According to rVV10, H2I2OPb2S (Cm) has a lowest optical phonon at the zone centre (negative if imaginary) of 18.53 cm⁻¹.